LaPdHg2 in Cmcm was studied in GGA-PBE, where its net spin moment equals 0.0 Bohr magnetons per atom.
Within r2SCAN meta-GGA, Fe3Ir2 in R-3m is found to have a computed E_gap of 0.0 eV.
C15 YNi2 was studied in GGA-PBE, where its shear modulus equals 47 GPa and its modulus of elasticity equals 125 GPa.
Within r²SCAN+U fit to orders, Monte Carlo, Ac2NiMnO6 in I4/m is found to have a T_C (energy-mapping method) of 322 K.